{"compound": "CoPt3Si4", "space_group": "Pm", "method": "DFT-r2SCAN", "heat of formation [eV per atom]": -0.65}
{"compound": "Pt2SnTe6", "space_group": "P-3m1", "system": "-2% uniaxial strain along [1-100]", "method": "PBE+D3(BJ)-ATM", "volume [Å³/atom]": 26.1}
{"compound": "TiSiO4", "space_group": "P-421m", "system": "using the GeSiO4 cell parameters", "method": "DFT-PBE", "nearest-neighbor distance averaged over all atoms [angstrom]": 1.793, "average distance from the Ti site to its 6 nearest neighbors [angstrom]": 1.930}
{"compound": "ordered Sn0.25Si1.25Ge0.5C", "space_group": "Pmm2", "method": "AM05", "remark": "doubtful: it includes the strain energy of another functional's geometry", "heat of formation [eV per atom]": 0.30}